Computed values

At the GGA-PBEsol level, GeSi₅ in I-4m2, no. 119 shows a softest optical mode frequency at q = 0 (negative if unstable) of 108.4 cm-1. At the SevenNet-0 (machine-learned potential) level, CaSr₂O₃ in P-3m1, no. 164 (biaxially strained by +2.4% in the (0001) plane) shows a softest optical mode frequency at q = 0 (negative if unstable) of 88.21 cm-1. According to PET-MAD-S 1.6 (machine-learned potential), CsCl-type TlMg ((001) in-plane biaxial strain of +1.5%, no out-of-plane cell relaxation) has a softest optical mode frequency at q = 0 (negative if unstable) of 136.2 cm-1. According to GGA-PBE, CoAl2 in P-3m1 has a softest optical mode frequency at q = 0 (negative if unstable) of 172.0 cm-1. At the GGA-PBE level, Ta2O5 in Cmmm shows a softest optical mode frequency at q = 0 (negative if unstable) of -28.08 cm-1, an average ε∞ of 5.455 and an orientationally averaged refractive index in the long-wavelength limit of 2.336. When Ta2O5 (phase not stated) is measured, the electronic permittivity is 4.8 and the refractive index is 2.24 (single crystal, at 514.5 nm). According to optB88-vdW, ZrSSe in P-3m1, no. 164 has a softest optical mode frequency at q = 0 (negative if unstable) of 25.30 cm-1. At the PBE+D3(BJ) level, rhombohedral Bi₂Se₃ in R-3m, no. 166 (at 3 GPa) shows a softest optical mode frequency at q = 0 (negative if unstable) of 48.93 cm-1. At the PET-OMat-S (machine-learned potential) level, rock-salt HfN in Fm-3m, no. 225 (biaxially strained by +1.2% in the (001) plane) shows a softest optical mode frequency at q = 0 (negative if unstable) of 445.3 cm-1. According to MACE-MPA-0 (machine-learned potential), ScSbO3 in R-3 (remark: doubtful: it relaxed to a cell whose proportions differ from the given one's by over 8%) has a softest optical mode frequency at q = 0 (negative if unstable) of 115.6 cm-1. According to PBE+D3(BJ), MgIn2Se4 in I-42d has a softest optical mode frequency at q = 0 (negative if unstable) of -30.85 cm-1. At the MACE-MPA-0 (machine-learned potential) level, Sn₂BiKO₆ in Pmm2, no. 25 shows a softest optical mode frequency at q = 0 (negative if unstable) of -65.68 cm-1. At the PET-MAD-S 1.6 (machine-learned potential) level, Li2MgIn in Fm-3m shows a softest optical mode frequency at q = 0 (negative if unstable) of 141.1 cm-1. According to RPBE, Na₂O in Pn-3m, no. 224 (constrained to the Ag₂O lattice) has a softest optical mode frequency at q = 0 (negative if unstable) of -79.68 cm-1. At the GGA-PBEsol level, AlGa₅N₆ in R3, no. 146 shows a softest optical mode frequency at q = 0 (negative if unstable) of 143.2 cm-1, an average ε∞ of 5.629, an orientationally averaged refractive index in the long-wavelength limit of 2.373 and a refractive index difference ne − no of 0.038. According to Stillinger-Weber (force field), CdHg2Zn3Te6 in Cm has a softest optical mode frequency at q = 0 (negative if unstable) of 36.69 cm-1. According to PET-MAD-S 1.6 (machine-learned potential), TlMgAg₄La₂ in P4/mmm, no. 123 has a softest optical mode frequency at q = 0 (negative if unstable) of -31.53 cm-1.